Task: estimate the HSE06 result for Ti₂ON₂ (P1).
Answer: computed minimum direct band gap 2.10 eV

Task: estimate the r2SCAN result for the (112) surface of PrSi2 (I41/amd).
Answer: electron work function 3.8 eV

Task: estimate the r2SCAN result for Mg₃Ta₄O₁₂F₂ (P3).
Answer: computed E_g 4.0 eV

Task: estimate the the study of a defect in HSE06 (with r²SCAN+rVV10's lattice and size correction) result for arsenic-site selenium (Se_As) in Be₄As₂O (R3̄).
Answer: HSE06 selenium donor ionization energy 0.78 eV, E_A − E_VBM of the defect (HSE06) 1.58 eV and HSE06 energy separation between the deepest defect level and the nearest band edge 0.78 eV

Task: estimate the PBE0 result for LiSr23Zr4O32 (Cm).
Answer: computed E_g 0.0 eV

Task: estimate the r2SCAN result for Y₃AuO₆ (P1̄).
Answer: atomic volume 14 A^3/atom

Q: What does r2SCAN give for delta-TaN (Fm3̄m)?
A: The net magnetization is 0.0 μB/atom.

Q: What does r2SCAN give for the (111) surface of La2WO6 (Ccce)?
A: The surface energy is 0.7 J/m².

Task: estimate the r²SCAN+rVV10 result for ScInS₂ (R3̄m).
Answer: E_f -1.5 eV/atom

Task: estimate the G0W0 with the Bethe-Salpeter equation (from r²SCAN) result for MgSb2O6 (P321).
Answer: lowest zero-momentum exciton energy E_X (G0W0/BSE) 4.54 eV and computed exciton binding energy included in the optical gap 0.35 eV

Task: estimate the r2SCAN result for Dy₂ScAlO₆ (P2₁/c).
Answer: crystallographic density D_x 7.33 g/cm³ and energy above the lowest-energy combination of other phases 26 meV per atom

Task: estimate the r²SCAN+rVV10 result for ScVO₄ (Pnma).
Answer: net magnetization 0.0 μB/atom